With HISS, we obtain for the (110) surface of Sc5S2 (C2/c) (11.0 Å film) a near-Fermi-level density of states (DOS, window half-width ≈ 0.2 eV) of 0.607 states/eV per atom.

Calculations on a (100) surface slab of TaSiP (≈8-Å-thick layer with the outermost Ta substituted by Nb, indices in the ordered crystal's lattice basis) with GGA-PBEsol yield a near-Fermi-level density of states (DOS, window half-width ≈ 0.2 eV) of 0.438 states/eV per atom.